| Compound | Space group | Case | Functional | Remark | Result |
|---|---|---|---|---|---|
| monoclinic ZrO2 | P21/c | Ta on Zr's site next to a vacancy of O, charge -1, on the O site with 4 Zr at 2.15 to 2.27 Å | r2SCAN meta-GGA | such values missed their lab check, which had only other elements | initial-state Zr 3d binding-energy shift from the perfect crystal (one atom 2.5 Å from the defect's centre) -0.69 eV; initial-state Zr 3d binding-energy shift from the perfect crystal (one atom 2.6 Å from the defect's centre) -0.81 eV; initial-state Zr 3d binding-energy shift from the perfect crystal (one atom 2.7 Å from the defect's centre) -0.52 eV; initial-state Zr 3d binding-energy shift from the perfect crystal (one atom 3.9 Å from the defect's centre) -0.16 eV; initial-state Zr 3d binding-energy shift from the perfect crystal (one atom 4.3 Å from the defect's centre) -0.27 eV; initial-state Zr 3d binding-energy shift from the perfect crystal (one atom 4.4 Å from the defect's centre) -0.24 eV |
| hafnium zirconate | Pc, No. 7 | hydrogen–scandium defect pair (H_i–Sc_Hf), defect with net charge 0 in the polar orthorhombic polymorph, (001) planes occupied alternately by hafnium and zirconium | r2SCAN meta-GGA | such values missed their lab check, which had only other elements | initial-state Zr 3d binding-energy shift from the perfect crystal (one atom 3.1 Å from the defect's centre) 0.05 eV; initial-state Hf 4f binding-energy shift from the perfect crystal (one atom 3.1 Å from the defect's centre) -0.07 eV; initial-state Hf 4f binding-energy shift from the perfect crystal (one atom 3.2 Å from the defect's centre) 0.09 eV |